Computed values

## the reaction Ru(PhEt)* → Ru* + PhEt* on Ru(10-11), PhEt: ethylbenzene
RPBE//rev-vdW-DF2 results
remark: DFT didn't follow the whole path
E_a from the adsorbed reactant: 1.29 eV